Computed values

Task: estimate the PBEsol+DMFT result for PtRhCo8 [#83].
Answer: largest lasting magnetic moment of any d shell in the paramagnetic regime 0.939 μB, max. instantaneous d moment 1.688 μB and QP mass enhancement 2.473

Q: What does PBEsol+DMFT give for Nb3VTe8 [P-6m2]?
A: The largest lasting magnetic moment of any d shell in the paramagnetic regime is 0.906 μB, the max. instantaneous d moment is 2.080 μB and the QP mass enhancement is 1.413.

Q: What does PBEsol+DMFT give for Sc4CoCu2Ga [#166]?
A: The largest lasting magnetic moment of any d shell in the paramagnetic regime is 0.119 μB, the max. instantaneous d moment is 1.430 μB and the QP mass enhancement is 1.048.

Task: estimate the PBEsol+DMFT result for CoGaGe [P4/nmm] (+2.4% biaxial strain in the (001) plane).
Answer: largest lasting magnetic moment of any d shell in the paramagnetic regime 0.318 μB, max. instantaneous d moment 1.389 μB and QP mass enhancement 1.546

Q: What does PBEsol+DMFT give for CrIrCoSn [F-43m]?
A: The largest lasting magnetic moment of any d shell in the paramagnetic regime is 3.497 μB and the max. instantaneous d moment is 3.726 μB.

Task: estimate the PBEsol+DMFT result for SrCaFePbO6 [#216].
Answer: largest lasting magnetic moment of any d shell in the paramagnetic regime 3.705 μB and max. instantaneous d moment 3.870 μB

Q: What does PBEsol+DMFT give for HfZr2VN4 [#8] (-1.5% uniaxial deformation along [100])?
A: The largest lasting magnetic moment of any d shell in the paramagnetic regime is 1.879 μB and the max. instantaneous d moment is 2.393 μB.

Task: estimate the PBEsol+DMFT result for Cr6SnPb [#200].
Answer: largest lasting magnetic moment of any d shell in the paramagnetic regime 0.451 μB, max. instantaneous d moment 2.131 μB and QP mass enhancement 1.521

Task: estimate the PBEsol+DMFT result for La4MnPdN4 [#65].
Answer: largest lasting magnetic moment of any d shell in the paramagnetic regime 4.060 μB and max. instantaneous d moment 4.169 μB

Q: What does PBEsol+DMFT give for Pd2NiSi4 [#12]?
A: The largest lasting magnetic moment of any d shell in the paramagnetic regime is 0.028 μB, the max. instantaneous d moment is 0.971 μB and the QP mass enhancement is 1.040.

Q: What does PBEsol+DMFT give for Cr3Sn [#223]?
A: The largest lasting magnetic moment of any d shell in the paramagnetic regime is 0.375 μB, the max. instantaneous d moment is 2.094 μB and the QP mass enhancement is 1.446.

Q: What does PBEsol+DMFT give for TiAu2Al [#123]?
A: The largest lasting magnetic moment of any d shell in the paramagnetic regime is 0.570 μB, the max. instantaneous d moment is 1.720 μB and the QP mass enhancement is 1.489.